DFT results

[transition-state theory on optB88-vdW//r²SCAN+rVV10] bare ruthenium(0001), reaction Hf(NMe2)4 → Hf(NMe2)3* + NMe2* (Hf(NMe2)4 = tetrakis(dimethylamido)hafnium) at a full inhibitor layer of pivalic acid (bound by tBuCOOH → C5H9O2* + ½ H2; 3.8 per nm²), less one molecule per cell,, 1.57 nm² slab cell, gas phase at 10 Pa (remark: not checked against measurements; from a constrained structure, not a true saddle; the inhibitors move aside, over an unknown barrier; with estimated vibrations): log10 of the forward rate constant from the adsorbed state (s⁻¹) at 250 °C = -29.1
[transition-state theory on HSE06-D3(BJ)//r²SCAN+rVV10] amorphous SiO2 film surface with an areal OH density of 4.1/nm², reaction O-H* + AlMe2(OiPr) → O-AlMe(OiPr)* + CH4 (AlMe2(OiPr) = isopropoxodimethylaluminium) at a full inhibitor layer of acetic acid (bound by AcOH + OH* → C2H3O2* + H2O; 3.4 per nm²), less one molecule per cell,, 1.45 nm² slab cell, gas phase at 10 Pa (remark: not checked against measurements; one patch of a glass that a learned potential made; the slab has a lower form; with estimated vibrations): log10 of the forward rate constant from the adsorbed state (s⁻¹) at 250 °C = 5.2
[transition-state theory on HSE06-D3(BJ)//r²SCAN+rVV10] a-Si3N4 with 4.3 NH2/nm² and 4.3 NH/nm², reaction RuO4 → RuO4* (in which the surface's Si-N bond parts) at a full inhibitor layer of butyltrihydroxysilane (bound by Si(nBu)(OH)3 + NH2* → SiC4H11O3* + NH3; 3.4 per nm²), 1.16 nm² slab cell, gas phase at 10 Pa (remark: not checked against measurements; a structure isn't fully relaxed; from a constrained structure, not a true saddle; its edge-sharing tetrahedra may be unusually reactive; its electronic state is in doubt; one patch of a glass that a learned potential made; the slab has a lower form; with estimated vibrations): log10 of the forward rate constant from the adsorbed state (s⁻¹) at 250 °C = -13.1
[transition-state theory on ωB97M-V//r²SCAN+rVV10] amorphous Al2O3 film surface with an areal OH density of 7.2/nm², reaction Mo(CO)6 → Mo(CO)5* + CO at a full inhibitor layer of butylphosphonic acid (bound by BuPO3H2 + OH* → PC4H10O3* + H2O; 5.4 per nm²), 1.11 nm² slab cell, gas phase at 10 Pa (remark: not checked against measurements; a structure isn't fully relaxed; from a constrained structure, not a true saddle; one patch of a glass that a learned potential made; the reference layer relaxed to a lower form; the slab has a lower form; with estimated vibrations): log10 of the forward rate constant from the adsorbed state (s⁻¹) at 250 °C = -107.6
[transition-state theory on optB88-vdW//r²SCAN+rVV10] amorphous HfO2 film surface with an areal OH density of 6.7/nm², reaction O-[C3H7Cl2Si]* + HfCp(NMe2)3 → O-Hf(C5H5)(NMe2)2* + [C3H7Cl2Si]NMe2* (HfCp(NMe2)3 = (cyclopentadienyl)tris(dimethylamido)hafnium) at a full inhibitor layer of trichloro(propyl)silane (bound by Si(nPr)Cl3 + H* → SiC3H7Cl2* + HCl; 2.5 per nm²), less one molecule per cell,, 1.19 nm² slab cell, gas phase at 10 Pa (remark: not checked against measurements; one patch of a glass that a learned potential made; with estimated vibrations): log10 of the forward rate constant from the adsorbed state (s⁻¹) at 250 °C = -13.4